{"compound": "Mg2ZrCl2F6", "space_group": "C2/m, no. 12", "method": "HSE06", "computed minimum direct band gap [eV]": 5.84}
{"compound": "KAgTe", "space_group": "Pnma", "method": "r²SCAN+rVV10", "computed minimum direct band gap [eV]": 1.04}
{"compound": "As2TeSe2", "space_group": "C2", "method": "HSE06", "computed minimum direct band gap [eV]": 1.44}
{"compound": "KBaSb", "space_group": "P6_3/mmc, no. 194", "method": "PBE", "computed minimum direct band gap [eV]": 0.43}